Computed values

reaction Ru(CH2CHCHCH2)(PhEt)* + O* → Ru(PhEt)* + CH2CHCHCH2O* on Ru(0001), PhEt: ethylbenzene | harmonic transition-state theory on rev-vdW-DF2 (remark: this method missed its lab check on barriers; only an estimate, as no saddle converged) | log₁₀(k1/s⁻¹), forward step, per site with θ = 1 for each adsorbed reactant, T = 200 °C -7.1 | log₁₀(k1/s⁻¹), forward step, per site with θ = 1 for each adsorbed reactant, T = 300 °C -3.6 | log₁₀(k1/s⁻¹), forward step, per site with θ = 1 for each adsorbed reactant, T = 400 °C -1.1 | base-10 logarithm of the per-site reverse rate constant in s⁻¹ at 300 °C and unit coverages -1.6
N(CH₃)₂_ads + CH₃OH_ads → HN(CH₃)₂_ads + CH₃O_ads over W(110) | harmonic transition-state theory on RPBE//rev-vdW-DF2 | log₁₀(k1/s⁻¹), forward step, per site with θ = 1 for each adsorbed reactant, T = 200 °C 8.4 | log₁₀(k1/s⁻¹), forward step, per site with θ = 1 for each adsorbed reactant, T = 300 °C 9.1 | log₁₀(k1/s⁻¹), forward step, per site with θ = 1 for each adsorbed reactant, T = 400 °C 9.7 | base-10 logarithm of the per-site reverse rate constant in s⁻¹ at 300 °C and unit coverages 3.9
an O vacancy near the interface of amorphous SiO2 on amorphous InGaZnO4, 5.6 Å into the amorphous SiO2 from interface 1, at a site bonded to 2 Si | HSE (remark: one site in one model; this method missed its lab check) | isotropic hyperfine coupling constant A_iso of the 29Si nucleus with the most spin density, charge state +1 -1233.0 MHz
β-Si₃N₄(0001), surface coverage 6.0 NH₂ nm⁻² and 6.0 NH nm⁻², reaction N-H* + HfBr4 → N-HfBr3* + HBr (first ligand exchange), 1.50 nm² simulation cell | transition-state theory on r2SCAN+rVV10 (remark: this method missed its lab check on barriers; a lower path may exist; the products lie above the transition state) | log10 of the reaction rate per free site in s⁻¹ from the gas at 1 Torr and 200 °C 4.0 | log10 of the reaction rate per free site in s⁻¹ from the gas at 1 Torr and 300 °C 3.1 | log10 of the reaction rate per free site in s⁻¹ from the gas at 1 Torr and 400 °C 2.5
AlSb (space group F-43m), interstitial Ni, neutral, 1e20 defects/cm³ | PBEsol (partly with r2SCAN force constants) + T-matrix and Boltzmann transport (remark: the same calculation in r2SCAN missed its lab check) | average phonon-defect scattering rate at 0.5 THz 0.047 ns⁻¹ | average phonon-defect scattering rate at 1 THz 1.6 ns⁻¹ | average phonon-defect scattering rate at 1.5 THz 52 ns⁻¹ | average phonon-defect scattering rate at 2 THz 66 ns⁻¹ | average phonon-defect scattering rate at 3 THz 38 ns⁻¹
a regular O atom near the interface of amorphous HfO2 on amorphous InGa3Zn2O8, 2.6 Å into the amorphous InGa3Zn2O8 from interface 2, total charge +1, reaction: O-H → H on another O, sought towards the channel's middle | HSE06 + transition-state theory with a kT/h prefactor (remark: one path at one site in one model; not checked against measurements) | log10(kf/s⁻¹) with zero-point energy correction at 125 °C 7.2 | log10(kf/s⁻¹) with zero-point energy correction at 400 °C 9.8
amorphous indium-gallium oxide (1:5 In:Ga), O atom (bonded to 2 In and 2 Ga; 3.58 Å from the defect) at an O vacancy holding two H (charge +2; as one H on metal and a hydroxyl; the missing O was bonded to 1 In and 3 Ga; nearest metals Ga at 1.9 Å, Ga at 2.2 Å, Ga at 2.3 Å, In at 2.5 Å and Ga at 3.6 Å) | r²SCAN (remark: not checked against measurements; a learned potential made the glass; without the cell's charged background, about 0.2 eV higher per unit of positive charge; with the core hole its sign may differ) | initial-state chemical shift of the O 1s binding energy from its mean in the defect-free film 0.30 eV | initial-state O 1s core-level shift (CLS) from the same atom's binding energy in the pristine structure 0.34 eV
metal-ferroelectric-metal stack of (001)-oriented Pca2_1 Hf₀.₅Zr₀.₅O₂ and Si-terminated CoSi₂(001) at zero bias, single-domain ordered alloy with 16 cation layers, abrupt contacts to fluorite-type CoSi₂ strained to the film's lattice, zero of polarization at cubic fluorite | r2SCAN+rVV10 (remark: not checked against measurements; the electrode is strained by up to 5.1%) | out-of-plane electric field Ez inside the film (negative if antiparallel to P) -0.1 MV/cm
aqueous conversion of [Sc(HO2)(H2O)5]²⁺ (pentagonal bipyramidal, singlet, ligand bound by 1 O and 1 OH, protonated at coordinated O) to [Sc(HO2)(H2O)7]²⁺ (square antiprismatic, singlet, ligand bound by 1 O, protonated at O), balanced by liquid water; ligand, in any protonation state: peroxide | ωB97M-V/SMD//B3LYP-D4 with 12 explicit outer waters and a learned potential's vibrations (remark: not checked against measurements; unsure by about 10 kJ/mol) | standard-state Gibbs free energy change (25 °C) 44.0 kJ mol⁻¹
gas-phase ion-pair formation e⁻ + OPh → Ph⁺ + O⁻ + e⁻, parent molecule: phenoxyl radical | ωB97M-V//ωB97X-D3(BJ) (remark: not checked against measurements) | thermochemical threshold at 0 K 12.11 eV
corundum (Al₂O₃), As_O center | HSE (remark: not checked against measurements) | full width at half maximum of the emission band at room temperature for hole capture at charge -1 0.77 eV
gas-phase reaction PtI3 → PtI2 + I | r2SCAN-D4//PBE0-D3(BJ) (remark: not checked against measurements; spin-orbit coupling is treated only roughly) | bond dissociation enthalpy, ΔH_298 135.9 kJ mol⁻¹
anatase TiO2 (space group I41/amd), Sn on Ti's site, charge +1, spin 1/2, about C2v symmetry, nucleus: Ti with 6 O at 1.81 to 2.13 Å, 2.13 Å from the atom with the most spin, mean of 2 alike | r2SCAN on HSE06 geometries | ⁴⁷Ti QCC 27.1 MHz | spin density integrated over the atom's Voronoi cell -0.021 electrons
AlN(0001) slab in which three of every four top aluminum atoms carry NH₂ and the fourth carries NH₃, reaction RuCpEt(CO)2 → Ru(C5H5)Et(CO)* + CO (RuCpEt(CO)2 = dicarbonyl(cyclopentadienyl)(ethyl)ruthenium), surface cell area 1.00 nm², p = 10 Pa | transition-state theory on optB88-vdW//r2SCAN+rVV10 (remark: r2SCAN+rVV10 missed its lab check on sticking probabilities; a lower path may exist; the polar slab has an unscreened field) | log₁₀ of the net reaction rate per surface site (s⁻¹) at 150 °C, side reactions ignored -16.5 | log₁₀ of the net reaction rate per surface site (s⁻¹) at 250 °C, side reactions ignored -13.4 | log₁₀ of the net reaction rate per surface site (s⁻¹) at 350 °C, side reactions ignored -11.2 | log₁₀ of the net reaction rate per surface site (s⁻¹) at 450 °C, side reactions ignored -9.6
reduced-density amorphous InGaZnO₄ (ρ = 4.75 g cm⁻³), Zn atom (bonded to 4 O; 3.52 Å from the defect) at an O vacancy (charge +2; the missing O was bonded to 1 In, 1 Ga and 1 Zn; nearest metals Zn at 1.7 Å, In at 2.3 Å, Ga at 2.3 Å, Ga at 3.3 Å and Zn at 3.5 Å) | LAK on r2SCAN geometries (remark: such values missed their lab check; a learned potential made the glass) | ⁶⁷Zn quadrupolar coupling constant C_Q -31.5 MHz
the gas-phase reaction InMe2(OiPr) → InMe2(OH) + propene | transition-state theory on ωB97M-V//PBE0-D3(BJ) (remark: not checked against measurements) | log10[k∞(200 °C)/s⁻¹] -14.3 | log10[k∞(300 °C)/s⁻¹] -9.4 | log10[k∞(400 °C)/s⁻¹] -5.9